Calculated properties

| Crystal | Case | Method | Remark | Shortest O-Hf bond distance [Å] | Longest O-Hf bond distance [Å] | Surface–adsorbate O–W bond length [Å] |
|---|---|---|---|---|---|---|
| HfO₂(1̄11) (monoclinic, hydroxylated, 2.3 terminal OH nm⁻² + 2.3 bridging OH nm⁻²) | surface O atom (bonded to 3 Hf, and to W of the adsorbate; 1.3 Å below the adsorbate-free surface's top heavy atom) beside the adsorbed product of the step O-H* + W(NtBu)2(NMe2)2 → O-W(NtBu)2(NMe2)* + HNMe2, 0.76 nm⁻² coverage | r2SCAN+rVV10 | the product may have lower forms | 2.17 | 2.24 | 2.18 |